DFT results

DFT (r2SCAN) gives tetragonal IrO<sub>2</sub> [P4<sub>2</sub>/mnm] an incompressibility of 305 GPa.